Compound & Symmetry & Case & Theory & Result & measured \\
\hline
wurtzite zinc(II) sulfide & P6$_3$mc & - & PBEsol & lowest optical phonon at the zone centre (negative if imaginary) 68.98 cm⁻¹; mean electronic relative permittivity 5.991 & ZnS (phase not stated): electronic permittivity = 5.07 (square of refractive index, labelled sodium D line) \\
BaAl2HfO6 & R32 & - & SevenNet-l3i5 (machine-learned potential) & lowest optical phonon at the zone centre (negative if imaginary) -242.8 cm⁻¹ & - \\
rhombohedral Bi2Se3 & R-3m & - & LDA & lowest optical phonon at the zone centre (negative if imaginary) 48.51 cm⁻¹ & - \\
ScInAlN$_3$ & P3m1 & -1% (0001) biaxial strain & PBEsol & lowest optical phonon at the zone centre (negative if imaginary) 133.5 cm⁻¹; mean electronic relative permittivity 8.171; long-wavelength refractive index (mean over directions) 2.859; birefringence (extraordinary less ordinary index) 0.012 & - \\
Li$_3$VTe$_3$S & R3m & - & PBEsol & lowest optical phonon at the zone centre (negative if imaginary) 23.62 cm⁻¹ & - \\
SnSiO$_4$ & C222$_1$ & uniaxial [100] strain of +0.8% & PBE & lowest optical phonon at the zone centre (negative if imaginary) 50.61 cm⁻¹; mean electronic relative permittivity 2.708; long-wavelength refractive index (mean over directions) 1.646 & - \\
strontium lanthanum gallate (SrLaGaO$_4$) & I4mm & - & PBEsol & lowest optical phonon at the zone centre (negative if imaginary) 91.43 cm⁻¹ & - \\
NbMo & Cmmm & - & LDA & lowest optical phonon at the zone centre (negative if imaginary) 197.9 cm⁻¹ & - \\
CuCoNi2 & P-6m2 & - & PET-OMat-S (machine-learned potential) & lowest optical phonon at the zone centre (negative if imaginary) 87.27 cm⁻¹ & - \\
SnSi$_4$C$_5$ & R3m & 6 GPa & GFN1-xTB (tight binding) & lowest optical phonon at the zone centre (negative if imaginary) 86.57 cm⁻¹ & - \\
wurtzite gallium(III) antimonide & - & -2% (10-10) biaxial strain & PBEsol & lowest optical phonon at the zone centre (negative if imaginary) 31.93 cm⁻¹ & - \\
CdZnS2 & P-4m2 & -3% biaxial strain in the (001) plane & PBE & lowest optical phonon at the zone centre (negative if imaginary) 59.93 cm⁻¹; mean electronic relative permittivity 6.154; long-wavelength refractive index (mean over directions) 2.481 & - \\
MgCdSTe & P3m1 & +3% biaxial strain in the (0001) plane, other dimensions held & PET-OMAD-S (machine-learned potential) & lowest optical phonon at the zone centre (negative if imaginary) 42.27 cm⁻¹ & - \\
epsilon-dititanium nitride & P4$_2$/mnm & uniaxial [100] strain of +1.5% & GFN1-xTB (tight binding) & lowest optical phonon at the zone centre (negative if imaginary) 144.4 cm⁻¹ & - \\
CdZnTe$_2$ & P3m1 & - & LDA & lowest optical phonon at the zone centre (negative if imaginary) 33.84 cm⁻¹ & - \\
In$_2$Ga$_3$N$_5$ & R3m & - & PBEsol & lowest optical phonon at the zone centre (negative if imaginary) 57.69 cm⁻¹ & - \\
platinum disulphide (PtS$_2$) & P-3m1 & +2% biaxial (0001) strain at constant perpendicular cell length & LDA & lowest optical phonon at the zone centre (negative if imaginary) 284.2 cm⁻¹ & - \\
lead bromoiodide (PbIBr) & P4/nmm & - & PBE & lowest optical phonon at the zone centre (negative if imaginary) -25.31 cm⁻¹; mean electronic relative permittivity 6.454; long-wavelength refractive index (mean over directions) 2.541 & - \\
cubic barium titanium oxide & - & +2% (001) biaxial strain & PBE & lowest optical phonon at the zone centre (negative if imaginary) -314.3 cm⁻¹ & - \\
MgCdTe2 & Cm & - & PBE & lowest optical phonon at the zone centre (negative if imaginary) 29.29 cm⁻¹; mean electronic relative permittivity 6.773 & - \\
NbSiC$_2$ & P6$_3$mc & - & SevenNet-l3i5 (machine-learned potential) & lowest optical phonon at the zone centre (negative if imaginary) 64.47 cm⁻¹ & - \\
InGaAl2P4 & P-4m2 & - & PBE & lowest optical phonon at the zone centre (negative if imaginary) 70.67 cm⁻¹; mean electronic relative permittivity 9.411; long-wavelength refractive index (mean over directions) 3.068 & - \\
In$_6$P$_5$As & P3m1 & - & PET-MAD-S 1.6 (machine-learned potential) & lowest optical phonon at the zone centre (negative if imaginary) 31.57 cm⁻¹ & - \\
InBSb$_2$ & P3m1 & - & PBE & lowest optical phonon at the zone centre (negative if imaginary) 35.70 cm⁻¹ & - \\
ZrTi$_3$O$_8$ & P2 & 10 GPa & PBEsol & lowest optical phonon at the zone centre (negative if imaginary) -28.10 cm⁻¹ & - \\
rubidium fluoride (RbF) & Fm-3m & +2% [110] uniaxial strain, lateral dimensions fixed & LDA & lowest optical phonon at the zone centre (negative if imaginary) 158.6 cm⁻¹; mean electronic relative permittivity 2.211; long-wavelength refractive index (mean over directions) 1.487 & unstrained RbF (Fm-3m): electronic permittivity = 1.93, refractive index = 1.346 (at 10000 nm) \\
VWC$_2$ & Pmm2 & - & PET-MAD-S 1.6 (machine-learned potential) & lowest optical phonon at the zone centre (negative if imaginary) 229.3 cm⁻¹ & - \\
Pb$_2$CGe & P-4m2 & - & r2SCAN & lowest optical phonon at the zone centre (negative if imaginary) 46.69 cm⁻¹ & - \\
GaAlAs$_2$ & Pmc2$_1$ & - & PBEsol & lowest optical phonon at the zone centre (negative if imaginary) 56.37 cm⁻¹ & - \\
HfZr$_2$WCl$_{12}$ & R-3m & - & PET-MAD-S 1.6 (machine-learned potential) & lowest optical phonon at the zone centre (negative if imaginary) -52.04 cm⁻¹ & - \\
1T-HfSe2 & P-3m1 & +0.75% biaxial strain in the (0001) plane & PBE+D3(BJ) & lowest optical phonon at the zone centre (negative if imaginary) 100.2 cm⁻¹ & - \\
MgAlSi & P4/nmm & - & SevenNet-l3i5 (machine-learned potential) & lowest optical phonon at the zone centre (negative if imaginary) 70.17 cm⁻¹ & - \\